DFT results

DFT-r2SCAN run on H interstitial in amorphous In-Sn-Zn-O (In:Sn:Zn = 1:1:1), EF = EC, 18 sampled sites capable of trapping electrons (remark: a learned potential made the glass; not checked against measurements) finished: fraction of sites where charge state +1 has the lowest formation energy = 100 %
DFT-HSE06 run on an O vacancy holding one H in amorphous Sn-Zn oxide (Sn:Zn = 2:1), 6 sampled sites that can trap electrons, Fermi level at the conduction band minimum (remark: a learned potential made the glass; not checked against measurements) finished: fraction of sites where charge state +1 has the lowest formation energy = 100 %
DD-PBE0 run on amorphous SnO2 containing an H_i defect, EF = EC, 18 sampled sites capable of trapping electrons (remark: a learned potential made the glass; not checked against measurements) finished: fraction of sites where charge state +1 has the lowest formation energy = 100 %
HISS run on an O vacancy holding one H in amorphous In-Mg oxide (In:Mg = 5:1), 6 sampled sites that can trap electrons, Fermi level at the conduction band minimum (remark: a learned potential made the glass; not checked against measurements) finished: fraction of sites where charge state +1 has the lowest formation energy = 100 %